LDA gives HfTiGe2Te8 (Cm) a computed HOMO-LUMO gap of 0.050 eV.

PBEsol gives the neutral Cu interstitial (Cuᵢ) in ordered Si₀.₅Ge₀.₅ (Cm, no. 8) (30-atom host supercell) a computed HOMO-LUMO gap of 0.000 eV and a computed largest eigenvalue gap in the neighborhood of the Fermi level of 0.203 eV. In experiments on Si0.5Ge0.5 (alloy, amorphous), the optical gap is 1.43 eV (film, hydrogenated a-Si,Ge:H, about 50 at.% Ge, magnetron sputtered, Tauc plot).

LDA predicts that P at the As position (P_As) (site 2 of 5) in Ga₃In₃As₅Sb (Cm, no. 8) (substituted fraction x = 1/15) has a computed HOMO-LUMO gap of 0.000 eV.

HSE06 gives N at the O position (N_O) in wurtzite MgO (P6₃mc, no. 186) (N doping level: 4.17%) a computed HOMO-LUMO gap of 2.672 eV, a total magnetization of the cell of 1 μ_B and a largest atomic spin magnetic moment of 0.536 μ_B.

PBE gives Sn at the Sb position (Sn_Sb) (site 1 of 2) in Ga₃As₂Sb (P3m1, no. 156) (substituted fraction x = 1/6) (remark: doubtful) a computed HOMO-LUMO gap of 0.000 eV.

PBE gives PbSn4SeTe4 (I4/mmm) a computed HOMO-LUMO gap of 0.000 eV.

HSE06@PBE gives O at the F position (O_F) in NaKGeF₆ (F4̄3m, no. 216) (O doping level: 4.17%) a computed HOMO-LUMO gap of 3.874 eV, a total magnetization of the cell of 1 μ_B and a largest atomic spin magnetic moment of 0.523 μ_B.

PBE predicts that a neutral Ga-on-Li antisite in LiGaSe2 (R3m) (28-atom cell) has a computed HOMO-LUMO gap of 0.137 eV.

PBE0 gives a neutral P interstitial (Pᵢ) in Al₂Ga₃InP₆ (P1, no. 1) (24-atom host supercell) (remark: doubtful: the step to a band edge, which was taken from another method's bands, may not hold here) a computed HOMO-LUMO gap of 0.000 eV.

PBE0 gives NbP₂ (C2/m, no. 12) a computed HOMO-LUMO gap of 0.000 eV.

PBE+D3(BJ) gives In4Te2SeS (P3m1) a computed HOMO-LUMO gap of 0.155 eV.

r²SCAN gives As at the Si position (As_Si) (next to 1 Ge and 3 Si) in ordered Sn₀.₂₅Ge₀.₃₇₅Si₀.₃₇₅ (P3m1, no. 156) (As doping level: 16.7%) a computed HOMO-LUMO gap of 0.000 eV.

PBE predicts that Ge at the Al position (Ge_Al) (site 1 of 2) in ordered In₀.₂₅Ga₀.₂₅Al₀.₅Sb (Pm, no. 6) (substituted fraction x = 1/8) has a computed HOMO-LUMO gap of 0.000 eV.

HSE06+D3(BJ)-ATM predicts that a neutral O vacancy defect (Va_O) (site 7 of 8) in VTaAl₂O₈ (Cm, no. 8) (36-atom host supercell) has a computed HOMO-LUMO gap of 1.223 eV, a total magnetization of the cell of 2 μ_B and a largest atomic spin magnetic moment of 0.755 μ_B.

PBEsol predicts that a neutral Pt vacancy defect (Vac_Pt) in PdPtTe₄ (P2₁/c, no. 14) (24-atom host supercell) has a computed HOMO-LUMO gap of 0.000 eV.

LDA (VWN) predicts that Zn at the Al position (Zn_Al) (site 1 of 6) in ordered AlAs₀.₅Sb₀.₅ (P3m1, no. 156) (Zn doping level: 16.7%) has a computed HOMO-LUMO gap of 0.000 eV.